DFT results

r²SCAN run on ZnPt3Mn (space group C2/c) finished: nearest neighbours (Pt–Zn) = 2.65 Å, nearest neighbours (Mn–Pt) = 2.66 Å
r²SCAN run on Au4La3Ge2 (space group C2/m) finished: nearest neighbours (Au–Ge) = 2.59 Å, nearest neighbours (La–Au) = 3.24 Å, nearest neighbours (La–Ge) = 3.26 Å
r2SCAN+rVV10 run on Cs3Sr2NpSe6 (space group C2/m) finished: nearest neighbours (Np–Se) = 2.78 Å, nearest neighbours (Sr–Se) = 3.11 Å, nearest neighbours (Cs–Se) = 3.53 Å
r²SCAN run on Sr3RuC4 (space group C2/m) finished: nearest neighbours (C–C) = 1.29 Å, nearest neighbours (Ru–C) = 2.00 Å, nearest neighbours (Sr–C) = 2.74 Å
r²SCAN run on Ti2NiSi2 (space group P4/mbm) finished: nearest neighbours (Ni–Si) = 2.31 Å, nearest neighbours (Ti–Si) = 2.53 Å
r²SCAN run on RbGeF5 (space group P4/mmm) finished: nearest neighbours (Ge–F) = 1.76 Å, nearest neighbours (Rb–F) = 2.88 Å
r²SCAN run on Au4Cu (space group C2/m) finished: nearest neighbours (Cu–Au) = 2.67 Å
r2SCAN+rVV10 run on RbInGeTe3 (space group Cmcm) finished: nearest neighbours (In–Te) = 2.74 Å, nearest neighbours (Ge–Te) = 3.05 Å, nearest neighbours (Rb–Te) = 3.71 Å
r2SCAN+rVV10 run on CdTlCl2F (space group P21/m) finished: nearest neighbours (Cd–F) = 2.19 Å, nearest neighbours (Tl–F) = 2.57 Å, nearest neighbours (Cd–Cl) = 2.58 Å
r²SCAN run on PuTl2KF6 (space group C2/m) finished: nearest neighbours (Pu–F) = 2.26 Å, nearest neighbours (K–F) = 2.60 Å, nearest neighbours (Tl–F) = 2.72 Å
r2SCAN+rVV10 run on Rb2NpCl8 (space group P-1) finished: nearest neighbours (Cl–Cl) = 2.04 Å, nearest neighbours (Np–Cl) = 2.58 Å, nearest neighbours (Rb–Cl) = 3.30 Å
r2SCAN+rVV10 run on CsSb2 (space group C2/m) finished: nearest neighbours (Sb–Sb) = 2.83 Å, nearest neighbours (Cs–Sb) = 3.93 Å
r2SCAN+rVV10 run on C14H10Cl3NO4 (space group C2) finished: nearest neighbours (H–N) = 1.03 Å, nearest neighbours (H–O) = 1.06 Å, nearest neighbours (C–H) = 1.08 Å, nearest neighbours (C–O) = 1.23 Å, nearest neighbours (C–C) = 1.38 Å, nearest neighbours (C–Cl) = 1.72 Å
r²SCAN run on BaEuAg2S2F2 (space group P4mm) finished: nearest neighbours (Eu–F) = 2.48 Å, nearest neighbours (Ba–F) = 2.64 Å, nearest neighbours (Ag–S) = 2.69 Å
r2SCAN+rVV10 run on Ag2Cs4AsP (space group Amm2) finished: nearest neighbours (Ag–P) = 2.44 Å, nearest neighbours (Ag–As) = 2.54 Å, nearest neighbours (Cs–P) = 3.69 Å, nearest neighbours (Cs–As) = 3.70 Å
r2SCAN+rVV10 run on OsLi3Br8 (space group C222) finished: nearest neighbours (Os–Br) = 2.45 Å, nearest neighbours (Li–Br) = 2.47 Å
r²SCAN run on YTb2Rb3O6 (space group C2/m) finished: nearest neighbours (Y–O) = 2.31 Å, nearest neighbours (Tb–O) = 2.33 Å, nearest neighbours (Rb–O) = 2.92 Å
r2SCAN+rVV10 run on TlCs5Br6 (space group C2/m) finished: nearest neighbours (Tl–Br) = 3.40 Å, nearest neighbours (Cs–Br) = 3.55 Å
r²SCAN run on Ca2IrO4 (space group Pbca) finished: nearest neighbours (Ir–O) = 1.98 Å, nearest neighbours (Ca–O) = 2.27 Å
r2SCAN+rVV10 run on MnSeF (space group P3m1) finished: nearest neighbours (Mn–F) = 2.16 Å, nearest neighbours (Mn–Se) = 2.51 Å
r²SCAN run on Pr8C8Cl5 (space group P21/c) finished: nearest neighbours (C–C) = 1.34 Å, nearest neighbours (Pr–C) = 2.42 Å, nearest neighbours (Pr–Cl) = 2.91 Å
r2SCAN+rVV10 run on KCuCm2Se4 (space group Cmcm) finished: nearest neighbours (Cu–Se) = 2.45 Å, nearest neighbours (Cm–Se) = 2.85 Å, nearest neighbours (K–Se) = 3.22 Å
r²SCAN run on VRhPdCu (space group P4mm) finished: nearest neighbours (V–Rh) = 2.53 Å, nearest neighbours (Pd–Cu) = 2.59 Å
r²SCAN run on Sn3In6Ag (space group P21/m) finished: nearest neighbours (Ag–In) = 2.84 Å, nearest neighbours (In–Sn) = 2.98 Å, nearest neighbours (Sn–Sn) = 3.05 Å